{"formula": "triclinic bismuth magnesium aluminum telluride (BiMg3Al5Te9)", "sg": "No. 1", "case": "Br at the Te position", "xc": "the study of a defect in HSE06 (with r2SCAN+rVV10's lattice and size correction)", "HSE06 bromine donor ionization energy [eV]": 0.37, "acceptor transition level of the defect above the valence band maximum (HSE06) [eV]": 1.65, "HSE06 energy separation between the deepest defect level and the nearest band edge [eV]": 0.37}
{"formula": "rhombohedral ordered In0.5Ga0.5S", "sg": "No. 160", "case": "Br at the S position", "xc": "the study of a defect in HSE06 (with r2SCAN+rVV10's lattice and size correction)", "HSE06 bromine donor ionization energy [eV]": 0.19, "acceptor transition level of the defect above the valence band maximum (HSE06) [eV]": 1.76, "HSE06 energy separation between the deepest defect level and the nearest band edge [eV]": 0.19}
{"formula": "MgAl2O4", "sg": "Cmm2", "case": "Br on O's site", "xc": "a hydrogen-like model (on r2SCAN's band mass)", "remark": "a hydrogen-like estimate", "HSE06 bromine donor ionization energy [eV]": 0.08, "HSE06 energy separation between the deepest defect level and the nearest band edge [eV]": 0.08}